TaRuFeAl in F-43m
functional: PBEsol
VRH Poisson's ratio: 0.264
polycrystalline longitudinal sound velocity: 6.208 km s⁻¹
speed of sound (shear waves, polycrystal): 3.514 km s⁻¹
Θ$_{D}$ (elastic): 488.5 K

Ni$_{5}$Co$_{2}$Fe in No. 65
functional: r²SCAN
VRH Poisson's ratio: 0.324
polycrystalline longitudinal sound velocity: 5.996 km s⁻¹
speed of sound (shear waves, polycrystal): 3.061 km s⁻¹
Θ$_{D}$ (elastic): 462.6 K

MgTe in Fm-3m
functional: r²SCAN
VRH Poisson's ratio: 0.223
polycrystalline longitudinal sound velocity: 4.462 km s⁻¹
speed of sound (shear waves, polycrystal): 2.663 km s⁻¹
Θ$_{D}$ (elastic): 295.1 K

Zn$_{2}$Ti$_{3}$O in No. 213
functional: PBEsol
VRH Poisson's ratio: 0.244